Simulation summary

4H-SiC [P63mc], Al on Si's site next to interstitial H, on the quasi-cubic site of Si, net spin 1 μB at charge -1 and 0 μB at charge -2 by DD-r2SCAN (remark: one charge is never the lowest (negative U); the pair isn't bound at some charges; from an extrapolated curve; such barriers missed their lab check, and real ones can be far lower) -> classical capture barrier from the configuration-coordinate curves (hole capture at charge -2) 0.81 eV
monoclinic HfO2 [P21/c], interstitial Ni, net spin 0 μB at charge 0 and 1 μB at charge -1 by r²SCAN (remark: one charge is never the lowest (negative U); one charge would lose its carrier to a band; from an extrapolated curve; such barriers missed their lab check, and real ones can be far lower) -> classical capture barrier from the configuration-coordinate curves (electron capture at charge 0) 0.22 eV, Marcus capture barrier (electron capture at charge 0) 0.24 eV